Within DFT (PBE), substitutional Al on the C site (Al_C) in LiC [Immm] (-1.5% (100) epitaxial strain, dopant fraction 1/16) is found to have a substitution energy E_sub of 3.41 eV.